Calculated properties

## Ru(0001) with one hcp-bound O atom per four top-layer Ru atoms (2×2 periodicity), surface Ru atom (bonded to 9 Ru, and to C of the adsorbate; 1.1 Å below the adsorbate-free surface's top heavy atom) beside reacted COS (split into CO (on Ru) and S (on Ru)), areal coverage of 0.99 per square nanometer
RPBE ΔSCF on r2SCAN+rVV10 geometries results
remark: its lab check passed, but had no case like this; other products may be lower
BE(Ru 3d5/2) relative to the Fermi edge with single-line experimental calibration: 279.76 eV
EB(Ru 3d5/2) − EB(substrate Ru 3d5/2): -0.23 eV

## bare RuAl (110) substrate, surface Ru atom (bonded to H, 6 Al and 4 Ru; 0.1 Å above the adsorbate-free surface's top heavy atom) beside intact adsorbed SiH3(NEt2), areal coverage of 1.00 per square nanometer
RPBE ΔSCF on r2SCAN+rVV10 geometries results
remark: its lab check passed, but had no case like this; its calibration, in a metal, may not carry over; at best metastable, as a reacted form is lower
BE(Ru 3d5/2) relative to the Fermi edge with single-line experimental calibration: 278.67 eV